Computed values

PtY$_2$Zn$_5$ [Cmcm, #63] | r2SCAN meta-GGA | electronic density of states N(E$_F$) with SO coupling: 0.41 per eV per atom | cohesive energy including spin-orbit coupling: 3.16 eV atom⁻¹
BaBi$_2$O$_7$Rb$_2$ [I4/mmm, #139] | r2SCAN meta-GGA | electronic density of states N(E$_F$) with SO coupling: 0.19 per eV per atom
Ir$_3$La$_2$Sn [R$\bar{3}$m, #166] | r2SCAN meta-GGA | electronic density of states N(E$_F$) with SO coupling: 0.74 per eV per atom
ordered BaCuSb$_{0.5}$P$_{0.5}$ [P$\bar{6}$m2, #187] | r2SCAN+rVV10 | electronic density of states N(E$_F$) with SO coupling: 0.16 per eV per atom
HfOsSi [Ima2, #46] | r2SCAN meta-GGA | electronic density of states N(E$_F$) with SO coupling: 0.27 per eV per atom | cohesive energy including spin-orbit coupling: 7.06 eV atom⁻¹
CaInPt [P$\bar{6}$2m, #189] | r2SCAN meta-GGA | electronic density of states N(E$_F$) with SO coupling: 0.50 per eV per atom
Sc3Sn [Pm-3m] | r2SCAN meta-GGA | electronic density of states N(E$_F$) with SO coupling: 0.63 per eV per atom
Ni$_4$Pa$_3$Si$_4$ [Immm, #71] | r2SCAN meta-GGA | electronic density of states N(E$_F$) with SO coupling: 0.74 per eV per atom
RhSiTa [Pnma, #62] | r2SCAN meta-GGA | electronic density of states N(E$_F$) with SO coupling: 0.18 per eV per atom | cohesive energy including spin-orbit coupling: 6.69 eV atom⁻¹
V$_9$W$_4$ [R$\bar{3}$m, #166] | r2SCAN meta-GGA | electronic density of states N(E$_F$) with SO coupling: 0.58 per eV per atom | cohesive energy including spin-orbit coupling: 5.56 eV atom⁻¹
CP$_3$Sc$_8$Te$_4$ [R$\bar{3}$m, #166] | r2SCAN meta-GGA | electronic density of states N(E$_F$) with SO coupling: 0.41 per eV per atom
BiC$_2$GaHf$_4$ [P$\bar{6}$m2, #187] | r2SCAN meta-GGA | electronic density of states N(E$_F$) with SO coupling: 0.26 per eV per atom
CrMnPt$_6$ [P$\bar{6}$m2, #187] | r2SCAN meta-GGA | electronic density of states N(E$_F$) with SO coupling: 1.08 per eV per atom | cohesive energy including spin-orbit coupling: 5.04 eV atom⁻¹
FrV2Cl8 [C2/m] | r2SCAN+U+rVV10 | electronic density of states N(E$_F$) with SO coupling: 0.64 per eV per atom
AgAu2GaTe4 [I-42m] | r2SCAN+rVV10 | electronic density of states N(E$_F$) with SO coupling: 0.54 per eV per atom
AuZnZr$_2$ [Amm2, #38] | r2SCAN meta-GGA | electronic density of states N(E$_F$) with SO coupling: 0.92 per eV per atom
Cl$_8$CsCu$_2$Pt [R$\bar{3}$, #148] | r2SCAN+rVV10 | electronic density of states N(E$_F$) with SO coupling: 0.52 per eV per atom
AlCoPtZn [F$\bar{4}$3m, #216] | r2SCAN meta-GGA | electronic density of states N(E$_F$) with SO coupling: 0.21 per eV per atom | cohesive energy including spin-orbit coupling: 4.29 eV atom⁻¹
Au$_6$Ge$_3$Sr [R3, #146] | r2SCAN meta-GGA | electronic density of states N(E$_F$) with SO coupling: 0.39 per eV per atom
AsBiTi$_2$ [P6$_3$/mmc, #194] | r2SCAN meta-GGA | electronic density of states N(E$_F$) with SO coupling: 0.39 per eV per atom
Cu2ZnMnTe4 [I-42m] | r2SCAN+rVV10 | electronic density of states N(E$_F$) with SO coupling: 0.48 per eV per atom
Ni3Sn2As2 [R-3m] | r2SCAN meta-GGA | electronic density of states N(E$_F$) with SO coupling: 0.63 per eV per atom
AlAuHf$_2$ [P4/mmm, #123] | r2SCAN meta-GGA | electronic density of states N(E$_F$) with SO coupling: 0.79 per eV per atom
CrPtRh [C2/m, #12] | r2SCAN meta-GGA | electronic density of states N(E$_F$) with SO coupling: 0.65 per eV per atom | cohesive energy including spin-orbit coupling: 4.91 eV atom⁻¹